DFT results

According to MS2, Sn3Si in P-4m2 (remark: doubtful: it includes the strain energy of another functional's geometry) has an energy of mixing from Si and Sn in the Fd-3m structure of 133.6 meV/atom.